Q: What does DFT-LDA give for CdMg5S5Se (space group P3m1, #156)?
A: The hole conductivity effective mass (directional harmonic mean) is 0.652 m_e.

Q: What does rSCAN give for Ba2CaPbTe4 (barium calcium lead telluride) (space group P2/m, #10) (remark: doubtful)?
A: The hole conductivity effective mass (directional harmonic mean) is 0.621 m_e.